Simulation summary

compound  system  theory  remark  result
clean Si(001)-(2×1) under −1.5% biaxial strain  neutral Bi atom on Si's site, 2.29 nm² cell  RPBE//r2SCAN+rVV10  r2SCAN+rVV10 missed its lab check; may include the trapping of the dopant's carrier; the reference's carrier lies at the surface, so it depends on that one's depth  segregation energy from the ninth atomic layer to the sixth atomic layer (negative if favourable) -0.13 eV
Ge(001)-2x1:H  neutral In atom on Ge's site, 1.28 nm² cell  r2SCAN+rVV10  this method missed its lab check  segregation energy from the ninth atomic layer to the sixth atomic layer (negative if favourable) 0.00 eV; segregation energy from the ninth atomic layer to the top atomic layer, with that site's H gone to the gas as ½ H2 (negative if favourable) -0.14 eV